With HSE06 ΔSCF on r2SCAN+rVV10 geometries, we obtain for a Cl atom (bonded to 2 Hf of the surface) of reacted PCl3 (split into Cl2P (on Hf and O) and Cl (on Hf)) on clean monoclinic HfO<sub>2</sub>(-111) slab (coverage 0.76 × 10¹⁴ cm⁻²) (remark: its lab check passed, but had no case like this; other products may be lower) a core-level Cl 2p3/2 binding energy (from the vacuum level of the adsorbate-free surface, calibrated to one measured line) of 203.50 eV.
With HSE06 ΔSCF on r2SCAN+rVV10 geometries, we obtain for a surface Cl atom (bonded to Si of the adsorbate; 3.0 Å above the adsorbate-free surface's top heavy atom) beside reacted Si2H6 (split into SiH3 (on Si) and ClH3Si (with Cl from the slab, with no bond to the surface)) on Cl–Si(111) (one Si–Cl bond per top-layer atom) (coverage 0.87 × 10¹⁴ cm⁻²) (remark: its lab check passed, but had no case like this; other products may be lower) a core-level Cl 2p3/2 binding energy (from the vacuum level of the adsorbate-free surface, calibrated to one measured line) of 205.21 eV.
Calculations on a Cl atom (in C2H6ClSi; bonded to Si, and to Si of the surface) of reacted SiMe3Cl (split into C2H6ClSi (on C and Si) and CH3 (on Si)) on clean 4H-SiC (11-20) (coverage 0.93 × 10¹⁴ cm⁻²) with r2SCAN ΔSCF on r2SCAN+rVV10 geometries (remark: its lab check passed, but had no case like this; other products may be lower) yield a core-level Cl 2p3/2 binding energy (from the vacuum level of the adsorbate-free surface, calibrated to one measured line) of 205.86 eV.
With PBEsol ΔSCF on r2SCAN+rVV10 geometries, we obtain for a Cl atom (in Cl5W; bonded to W; one of 3 alike) of reacted WCl6 (split into Cl5OW (with O from the slab, on Al) and Cl (on Al)) on clean α-Al<sub>2</sub>O<sub>3</sub>(0001) slab (coverage 0.73 × 10¹⁴ cm⁻²) (remark: its lab check passed, but had no case like this; other products may be lower; less sure, as electrons probably drifted into a level that the hole pulls down) a core-level Cl 2p3/2 binding energy (from the vacuum level of the adsorbate-free surface, calibrated to one measured line) of 204.60 eV.